{"compound": "Gd2Ba3O7(001) surface", "space_group": "I4/mmm", "system": "top layer O, then Ba", "method": "r2SCAN", "local moment on the gadolinium atoms nearest the surface [μ_B]": 6.61, "local moment on the oxygen atoms nearest the surface [μ_B]": 0.34}
{"compound": "NiMgO2(101) surface", "space_group": "I4_1/amd", "system": "top layer NiO, then MgO", "method": "r²SCAN+U", "local moment on the nickel atoms nearest the surface [μ_B]": 1.59}
{"compound": "FeCa2O3Cl(102) surface", "space_group": "P4/nmm", "system": "top layer half a plane of Cl, then O, Fe, Ca, O, O, Cl, Ca, Ca, half a plane of Cl and O", "method": "r²SCAN+U", "local moment on the iron atoms nearest the surface [μ_B]": 3.71}
{"compound": "Cr2Zr(001) surface", "space_group": "I4_1/amd", "system": "top layer half a plane of Cr, then Zr", "method": "r2SCAN", "local moment on the chromium atoms nearest the surface [μ_B]": 3.34}
{"compound": "TiBO3(111) surface", "space_group": "C2/c", "system": "top layer O, then TiBO", "method": "r²SCAN+U", "local moment on the titanium atoms nearest the surface [μ_B]": 0.70}
{"compound": "TiMn2O6(10-10) surface", "space_group": "P-31m", "system": "top layer half a plane of MnO2, then half a plane of MnO2 and TiO2", "method": "r²SCAN+U", "local moment on the manganese atoms nearest the surface [μ_B]": 2.38}
{"compound": "Cs2Mn3Te4", "space_group": "Ibam", "system": "(001) surface, ending in half a plane of Cs over 2 Te", "method": "r²SCAN+rVV10", "local moment on the manganese atoms nearest the surface [μ_B]": 4.27}
{"compound": "CoF2", "space_group": "P42/mnm", "system": "(101) surface, ending in F over Co", "method": "r²SCAN+U", "local moment on the cobalt atoms nearest the surface [μ_B]": 2.57}
{"compound": "MgLaGe(100) surface", "space_group": "P4/nmm", "system": "top layer half a plane of MgLaGe, then MgLaGe", "method": "r2SCAN", "local moment on the lanthanum atoms nearest the surface [μ_B]": 0.26}
{"compound": "WMn2Sr3O9(10-10) surface", "space_group": "P-3m1", "system": "top layer half a plane of O, then SrMnO, 2 O and SrWO", "method": "r2SCAN", "local moment on the manganese atoms nearest the surface [μ_B]": 2.96}
{"compound": "NiAs-type MnSb(10-12) surface", "space_group": "P6_3/mmc", "system": "top layer Sb, then 2 Mn", "method": "r2SCAN", "local moment on the manganese atoms nearest the surface [μ_B]": 4.19}
{"compound": "TaFeBa2O6(110) surface", "space_group": "Fm-3m", "system": "top layer half a plane of O, then Ba2FeTaO2", "method": "r²SCAN+U", "local moment on the iron atoms nearest the surface [μ_B]": 3.70}